DFT results

| Compound | Case | Functional | Remark | Result |
|---|---|---|---|---|
| the reaction Al(C2H5)3* + NiCl2* → Al(C2H5)3Cl* + NiCl* on Al-terminated NiAl(100) | - | harmonic transition-state theory on rev-vdW-DF2 | this method missed its lab check on barriers; close to its periodic image, so may depend on the cell's size; the barrier may be far too high, as the path may not begin at the reactant's lowest pose; only an estimate, as no saddle converged | log10 of the forward rate constant in s⁻¹ at 200 °C, per site at unit coverages 7.7; log10 of the forward rate constant in s⁻¹ at 300 °C, per site at unit coverages 8.5; log10 of the forward rate constant in s⁻¹ at 400 °C, per site at unit coverages 9.1; log10 kb (s⁻¹ per site, unit coverages) at 300 °C 8.0 |
| elementary step MoO2I2* + Si* ⟶ MoO2I* + SiI* on Si-precovered Mo(321) at 5.4 Si per nm² | supercell area of 1.11 nm² | harmonic transition-state theory on rev-vdW-DF2 | this method missed its lab check on clean surfaces' barriers; it may split as it lands; may be too fast, as any rise to the separated fragments isn't counted | log10 of the forward rate constant in s⁻¹ at 200 °C, per site at unit coverages 4.6; log10 of the forward rate constant in s⁻¹ at 300 °C, per site at unit coverages 6.0; log10 of the forward rate constant in s⁻¹ at 400 °C, per site at unit coverages 7.0 |
| the reaction Rh(EtCp)(cod)* + O* → Rh(cod)* + cyclo[C(CH2CH3)CH(O)CHCHCH]* on Rh(100) | cod: 1,5-cyclooctadiene | harmonic transition-state theory on optB88-vdW//rev-vdW-DF2 | the same calculation in rev-vdW-DF2 missed its lab check on barriers; an adsorbed state has a lower form, perhaps behind a barrier; only an estimate, as no saddle converged | log10 of the forward rate constant in s⁻¹ at 200 °C, per site at unit coverages 5.2; log10 of the forward rate constant in s⁻¹ at 300 °C, per site at unit coverages 6.5; log10 of the forward rate constant in s⁻¹ at 400 °C, per site at unit coverages 7.5 |
| CH3C(CH2)N* → CH2C(CH2)N* + H*, Al/Cu-terminated η2-CuAl(001), axes b < c < a | - | harmonic transition-state theory on r²SCAN+rVV10//rev-vdW-DF2 | the same calculation in rev-vdW-DF2 missed its lab check on barriers; the barrier may be too low, as DFT didn't follow the whole path | lg(k_fwd/s⁻¹) at 200 °C 1.1; lg(k_fwd/s⁻¹) at 300 °C 3.1; lg(k_fwd/s⁻¹) at 400 °C 4.5; log10 kb (s⁻¹ per site, unit coverages) at 300 °C 4.1 |
| the reaction CoH(PF3)4* → Co(PF3)4* + H* on Si-terminated CoSi2(111) precovered with 2.7 N(CH3)2 per nm² | 1.49 nm² cell | harmonic transition-state theory on RPBE//rev-vdW-DF2 | may be too fast, as any rise to the separated fragments isn't counted; the reactant is unbound in this method, so this means little | lg(k_fwd/s⁻¹) at 200 °C 9.2; lg(k_fwd/s⁻¹) at 300 °C 9.9; lg(k_fwd/s⁻¹) at 400 °C 10.4 |
| reaction Pt(CH3)2(CO)2* → Pt(CH3)2(CO)* + CO* on Si-terminated PtSi(011) (axes b < a < c) precovered with 3.8 N(CH3)2 per nm² | supercell area of 1.58 nm² | harmonic transition-state theory on optB88-vdW//rev-vdW-DF2 | the same calculation in rev-vdW-DF2 missed its lab check on clean surfaces' barriers; may be too fast, as any rise to the separated fragments isn't counted | lg(k_fwd/s⁻¹) at 200 °C 9.5; lg(k_fwd/s⁻¹) at 300 °C 10.3; lg(k_fwd/s⁻¹) at 400 °C 10.8; base-10 logarithm of the reaction probability per incident gas molecule at 300 °C, if not blocked by the layer -2.0 |
| the reaction Al(CH3)2Cl* → Al(CH3)Cl* + CH3* on Al/Sc-terminated Al3Sc(111) precovered with 2.5 acac per nm² | 2.03 nm² cell, acac: acetylacetonate | harmonic transition-state theory on r²SCAN+rVV10//rev-vdW-DF2 | the same calculation in rev-vdW-DF2 missed its lab check on clean surfaces' barriers; the barrier may be too high, as the path starts above the reactants' lowest state; may be too fast, as any rise to the separated fragments isn't counted | lg(k_fwd/s⁻¹) at 200 °C -0.1; lg(k_fwd/s⁻¹) at 300 °C 2.1; lg(k_fwd/s⁻¹) at 400 °C 3.7; base-10 logarithm of the reaction probability per incident gas molecule at 300 °C, if not blocked by the layer -5.4 |
| the reaction MoF6* → MoF5* + F* on Si-terminated Mo3Si(110) precovered with 14.8 F per nm² | 1.35 nm² cell | harmonic transition-state theory on optB88-vdW//rev-vdW-DF2 | the same calculation in rev-vdW-DF2 missed its lab check on clean surfaces' barriers; the surface itself rearranges; the layer has a lower arrangement that the search missed; the saddle has no imaginary mode on a rigid slab; the layer rearranges into a higher form than its reference, and a lower one may exist; may include a further rebuilding of the surface | lg(k_fwd/s⁻¹) at 200 °C 7.1; lg(k_fwd/s⁻¹) at 300 °C 8.0; lg(k_fwd/s⁻¹) at 400 °C 8.7 |
| splitting of surface-bound CH3CH(CH3)NCCH2 into surface-bound CH3C(CH3)NCCH2 and one hydrogen adatom on the nickel/silicon-terminated (010) face of NiSi (b the shortest axis, c the longest) | - | harmonic transition-state theory on optB88-vdW//rev-vdW-DF2 | the same calculation in rev-vdW-DF2 missed its lab check on barriers | lg(k_fwd/s⁻¹) at 200 °C 3.6; lg(k_fwd/s⁻¹) at 300 °C 5.1; lg(k_fwd/s⁻¹) at 400 °C 6.2; log10 kb (s⁻¹ per site, unit coverages) at 300 °C 5.9; log10 of the probability of reaction per surface impingement from the gas at 300 °C 0.0 |
| the reaction SiH4* → SiH3* + H* on Si-terminated tetragonal MoSi2(112) precovered with 9.7 F per nm² | 1.24 nm² cell | harmonic transition-state theory on RPBE//rev-vdW-DF2 | the surface itself rearranges; the barrier may be too high, as the path starts above the reactants' lowest state; the layer rearranges into a higher form than its reference, and a lower one may exist; may include a further rebuilding of the surface; the reactant is unbound in this method, so this means little | lg(k_fwd/s⁻¹) at 200 °C -2.1; lg(k_fwd/s⁻¹) at 300 °C 0.3; lg(k_fwd/s⁻¹) at 400 °C 2.0 |
| SiHCl3(a) → SiHCl2(a) + Cl(a) on Si-terminated TaSi2(10-12) predosed to a coverage of 7.9 Br atoms/nm² | supercell area of 1.53 nm² | harmonic transition-state theory on rev-vdW-DF2 | this method missed its lab check on clean surfaces' barriers; the surface itself rearranges; the layer has a lower arrangement that the search missed; the layer rearranges into a higher form than its reference, and a lower one may exist; may include a further rebuilding of the surface; only an estimate, as no saddle converged | lg(k_fwd/s⁻¹) at 200 °C -14.6; lg(k_fwd/s⁻¹) at 300 °C -10.0; lg(k_fwd/s⁻¹) at 400 °C -6.8 |
| reaction Ir(CO)2* → Ir(CO)* + CO* on Si-terminated IrSi(011) (axes b < a < c) precovered with 15.3 Si per nm² | supercell area of 1.57 nm² | harmonic transition-state theory on optB88-vdW//rev-vdW-DF2 | the same calculation in rev-vdW-DF2 missed its lab check on clean surfaces' barriers; the surface itself rearranges; the layer rearranges into a lower form than its reference; an adsorbed state may be short-lived; the barrier may be too high, as the path starts above the reactants' lowest state; the layer is metastable | lg(k_fwd/s⁻¹) at 200 °C 1.6; lg(k_fwd/s⁻¹) at 300 °C 3.5; lg(k_fwd/s⁻¹) at 400 °C 4.8; log10 kb (s⁻¹ per site, unit coverages) at 300 °C 5.9 |
| reaction Ru(PhEt)(chd)* → Ru(PhEt)* + chd* on Ru(10-15) precovered with 11.8 H per nm² | 1.69 nm² cell, PhEt: ethylbenzene, chd: 1,3-cyclohexadiene | harmonic transition-state theory on r²SCAN+rVV10//rev-vdW-DF2 | the same calculation in rev-vdW-DF2 missed its lab check on clean surfaces' barriers; an adsorbate's ring lies on the surface, and has nearly left its metal; the barrier may be far too high, as the top wasn't joined to the reactant; no saddle, as the path falls straight to the products; may be too fast, as any rise to the separated fragments isn't counted | lg(k_fwd/s⁻¹) at 200 °C 3.6; lg(k_fwd/s⁻¹) at 300 °C 5.3; lg(k_fwd/s⁻¹) at 400 °C 6.6 |
| surface reaction Al(CH3)3Br* → Al(CH3)3* + Br* on aluminum-terminated D023-ZrAl3(110) | - | harmonic transition-state theory on rev-vdW-DF2 | this method missed its lab check on barriers; only an estimate, as no saddle converged | lg(k_fwd/s⁻¹) at 200 °C 11.1; lg(k_fwd/s⁻¹) at 300 °C 11.2; lg(k_fwd/s⁻¹) at 400 °C 11.4; log10 kb (s⁻¹ per site, unit coverages) at 300 °C 7.0 |
| step CH2CCHCHCHCHCC* → CCHCHCHCHCC* + CH2* on the θ phase of CuAl2, (101) facet, Al/Cu-terminated | - | harmonic transition-state theory on r²SCAN+rVV10//rev-vdW-DF2 | the same calculation in rev-vdW-DF2 missed its lab check on barriers; a much lower path may exist | lg(k_fwd/s⁻¹) at 200 °C -2.4; lg(k_fwd/s⁻¹) at 300 °C 0.6; lg(k_fwd/s⁻¹) at 400 °C 2.7; log10 kb (s⁻¹ per site, unit coverages) at 300 °C 5.4 |
| the reaction Ta(CH3)3Cl2* → Ta(CH3)2Cl2* + CH3* on Al-terminated Al3Ta(110) precovered with 5.0 C2H5 per nm² | 1.4 nm² cell | harmonic transition-state theory on RPBE//rev-vdW-DF2 | the barrier may be too high, as the path starts above the reactants' lowest state; a lower path may have been missed; may be too fast, as any rise to the separated fragments isn't counted; DFT didn't follow the whole path; the reactant is unbound in this method, so this means little | lg(k_fwd/s⁻¹) at 200 °C -12.2; lg(k_fwd/s⁻¹) at 300 °C -8.0; lg(k_fwd/s⁻¹) at 400 °C -5.1 |
| surface reaction Si2H6* → SiH3SiH2* + H* on CsCl-type RuSi (110), Ru/Si-terminated, carrying 14.4 Si per nm² beforehand | supercell area of 0.97 nm² | harmonic transition-state theory on optB88-vdW//rev-vdW-DF2 | the same calculation in rev-vdW-DF2 missed its lab check on clean surfaces' barriers | lg(k_fwd/s⁻¹) at 200 °C 4.9; lg(k_fwd/s⁻¹) at 300 °C 6.1; lg(k_fwd/s⁻¹) at 400 °C 7.0; log10 of the probability of reaction per surface impingement from the gas at 300 °C -5.3 |
| reaction SiHC(CH3)(NCH3)2* → Me-amd* + SiH* on Ni(111) | Me-amd: N,N'-dimethylacetamidinate | harmonic transition-state theory on optB88-vdW//rev-vdW-DF2 | the same calculation in rev-vdW-DF2 missed its lab check on barriers | lg(k_fwd/s⁻¹) at 200 °C 12.7; lg(k_fwd/s⁻¹) at 300 °C 12.7; lg(k_fwd/s⁻¹) at 400 °C 12.7; log10 kb (s⁻¹ per site, unit coverages) at 300 °C -1.9 |
| reaction Cu(Cp)* → Cu(cyclo[CCHCHCHCH])* + H* on Cu(111) | - | harmonic transition-state theory on r²SCAN+rVV10//rev-vdW-DF2 | the same calculation in rev-vdW-DF2 missed its lab check on barriers | lg(k_fwd/s⁻¹) at 200 °C -1.3; lg(k_fwd/s⁻¹) at 300 °C 1.2; lg(k_fwd/s⁻¹) at 400 °C 3.0 |
| elementary step SiH4(ads) → SiH3(ads) + H(ads) on CO-precovered (5.7 nm⁻²) δ-Ni2Si(100) with Ni termination, indexed in the b < a < c setting | supercell area of 1.05 nm² | harmonic transition-state theory on rev-vdW-DF2 | this method missed its lab check on clean surfaces' barriers; the layer rearranges into a higher form than its reference, and a lower one may exist; it may split as it lands; no saddle was found on the path | lg(k_fwd/s⁻¹) at 200 °C 12.7; lg(k_fwd/s⁻¹) at 300 °C 12.8; lg(k_fwd/s⁻¹) at 400 °C 12.9 |
| reaction Ta(N(CH3)2)4(NH3)* → Ta(N(CH3)2)4(NH2)* + H* on N-terminated ε-TaN(10-11) | - | harmonic transition-state theory on r²SCAN+rVV10//rev-vdW-DF2 | the same calculation in rev-vdW-DF2 missed its lab check on barriers | lg(k_fwd/s⁻¹) at 200 °C 9.6; lg(k_fwd/s⁻¹) at 300 °C 10.2; lg(k_fwd/s⁻¹) at 400 °C 10.7; log10 kb (s⁻¹ per site, unit coverages) at 300 °C -7.0 |
| reaction Ni(tmeda)Cl* → Ni(tmeda)* + Cl* on Si-terminated NiSi2(111) | tmeda: tetramethylethylenediamine | harmonic transition-state theory on optB88-vdW//rev-vdW-DF2 | the same calculation in rev-vdW-DF2 missed its lab check on barriers | lg(k_fwd/s⁻¹) at 200 °C 10.2; lg(k_fwd/s⁻¹) at 300 °C 10.7; log10 kb (s⁻¹ per site, unit coverages) at 300 °C 6.9 |
| the reaction HiPr-amd* → iPr-amd* + H* on Al-terminated Ni2Al3(10-11) | HiPr-amd: N,N'-diisopropylacetamidine, iPr-amd: N,N'-diisopropylacetamidinate | harmonic transition-state theory on rev-vdW-DF2 | this method missed its lab check on barriers | lg(k_fwd/s⁻¹) at 200 °C 5.3; lg(k_fwd/s⁻¹) at 300 °C 6.8; lg(k_fwd/s⁻¹) at 400 °C 7.8; log10 kb (s⁻¹ per site, unit coverages) at 300 °C -1.1; log10 of the probability of reaction per surface impingement from the gas at 300 °C 0.0 |
| reaction Ti(N(CH3)2)2Cl2* → Ti(N(CH3)2)2Cl* + Cl* on Al-terminated γ-TiAl(110) precovered with 3.7 CH3CH(CH2)CH3 per nm² | supercell area of 1.37 nm² | harmonic transition-state theory on optB88-vdW//rev-vdW-DF2 | the same calculation in rev-vdW-DF2 missed its lab check on clean surfaces' barriers; the surface itself rearranges; the layer rearranges into a higher form than its reference, and a lower one may exist; may include a further rebuilding of the surface; getting through the layer probably has a higher barrier; may be too fast, as any rise to the separated fragments isn't counted | lg(k_fwd/s⁻¹) at 200 °C -10.4; lg(k_fwd/s⁻¹) at 300 °C -7.1; lg(k_fwd/s⁻¹) at 400 °C -4.8; base-10 logarithm of the reaction probability per incident gas molecule at 300 °C, if not blocked by the layer -18.5 |